Simulation summary

According to DFT (r2SCAN), MgAg4Sn in F-43m (remark: doubtful: it includes the strain energy of another functional's geometry) has an E_f of 0.0 eV atom⁻¹.
At the optB88-vdW level, CdCoTe2 (cadmium cobalt telluride) in R3m, rhombohedral (remark: not the ground state) shows an E_f of 0.0 eV atom⁻¹.
At the LAK level, GaBNAs in P3m1, trigonal (remark: doubtful: it includes the strain energy of another functional's geometry) shows an E_f of 0.3 eV atom⁻¹.
According to DFT (PBEsol), La3Sn7 in Cmmm has an E_f of -0.7 eV atom⁻¹.